| crystal | system | method | remark | E$_m$^[-101] (Mo interstitial/interstitialcy) [eV] | E$_m$^[1-21] (Mo interstitial/interstitialcy) [eV] |
|---|---|---|---|---|---|
| Mo interface diffusion at the Ir(111) ∥ α-quartz SiO$_2$(0001) CSL interface (O-terminated) | domain-matched at 13:4 surface unit cells, 13.9° twist, SiO$_2$ carrying strains of -0.4% and -0.4% | PBEsol | the same calculation in r2SCAN missed its lab check; an idealized interface; metastable, as the host can rebuild around the defect | 1.54 | 1.54 |